Simulation summary

MoOICl3 (P1) by rev-vdW-DF2 (remark: doubtful: the cell and its end members may not have kept one structure) → energy of mixing ΔE_mix (reference states: MoOCl4 and MoOI4, both in space group I4) 8.957 meV atom⁻¹